{"compound": "clean (110) surface of InP", "system": "C atom (in C2H6N; bonded to 3 H and N; one of 2 alike) of reacted Sn(NMe2)4 (split into C6H18N3Sn (on In) and C2H6N (on P)), adsorbed at an areal density of 0.68/nm²", "method": "HSE06 ΔSCF on r2SCAN+rVV10 geometries", "remark": "its lab check passed, but had no case like this; other products may be lower", "core-level C 1s binding energy (from the vacuum level of the adsorbate-free surface, calibrated to one measured line) [eV]": 290.45}
{"compound": "clean (111) surface of aluminum", "system": "surface Al atom (bonded to 8 Al, and to W of the adsorbate; 0.1 Å below the adsorbate-free surface's top heavy atom; one of 3 alike) beside the adsorbed product of the step W(CO)5* → W(CO)4* + CO* (earlier: W(CO)6 dissociates at its bond to CO), adsorbed at an areal density of 0.91/nm²", "method": "RPBE ΔSCF on r2SCAN+rVV10 geometries", "remark": "its lab check passed, but had no case like this; the product may have lower forms", "core-level Al 2p3/2 binding energy (from the Fermi level, calibrated to one measured line) [eV]": 72.62, "core-level Al 2p3/2 binding-energy shift (relative to the substrate's own line) [eV]": -0.02}